Computed values

[ωB97X-D3(BJ)] gaseous Ru(CO)4(py)⁻, doublet, in loosely held pieces, anion of: tetracarbonyl(pyridine)ruthenium: Hirshfeld charge on the Ru atom = 0.07 e, Hirshfeld spin population on the Ru atom = 0.32